crystal & space group & functional & result \\
\hline
Zr6O & P-31m & DFT (r2SCAN) & per-axis rms displacement of Zr atoms from equilibrium at 298 K 0.074 Å; per-axis rms displacement of O atoms from equilibrium at 298 K 0.075 Å \\
beta-Ga2O3 & C2/m & DFT (r2SCAN) & vibrational free energy at 50 K 73 meV atom⁻¹; vibrational free energy at 100 K 72 meV atom⁻¹; vibrational free energy at 200 K 65 meV atom⁻¹; vibrational free energy at 298 K 51 meV atom⁻¹; vibrational free energy at 600 K -27 meV atom⁻¹; vibrational free energy at 1000 K -185 meV atom⁻¹ \\
BaBiMgF₇ & P2₁/c & DFT (r2SCAN) & per-axis rms displacement of Ba atoms from equilibrium at 298 K 0.112 Å; per-axis rms displacement of Bi atoms from equilibrium at 298 K 0.095 Å; per-axis rms displacement of Mg atoms from equilibrium at 298 K 0.101 Å; per-axis rms displacement of F atoms from equilibrium at 298 K 0.140 Å \\
In₃AlP₄ & P4̄3m & r2SCAN+SOC & intrinsic σ/τ at 900 K 0.00020 ×10¹⁸ per Ω m s \\